The reaction AsH2C(CH3)3(g) → AsHC(CH3)3* + H* (dissociative adsorption) at two neighbouring rebonded atoms at a step's foot (bare Si and bare Si) on clean Si(001)-2×1 with rebonded SB steps (4.73 nm² cell) was studied in rev-vdW-DF2//r²SCAN+rVV10 (remark: not checked against measurements; other bonds change too; the steps were kept buckled, though a level form with spins is lower in some methods), where its E_ads before reaction (negative = bound) equals -1.42 eV.